compound & symmetry & system & method & net spin moment of the cell [μB] & largest spin moment on one atom [μB] \\
\hline
wolframite indium orthotantalate & - & platinum-on-tantalum substitution (PtTa), x_Pt = 25% & LDA & 1 & 0.331 \\
CaH2ZnSiO5 & Cc & neutral silicon vacancy (VSi), 40-atom supercell & r2SCAN+D3(BJ) & 2 & 0.701 \\
VB2F8 & C2/m & oxygen-on-fluorine substitution (O_F) (site 3 of 3), x_O = 6.25% & rVV10 & 5 & 2.370 \\
MnCu2SiS4 & I-42m & neutral manganese vacancy (VMn), 32-atom supercell & BEEF-vdW & 13 & 4.204 \\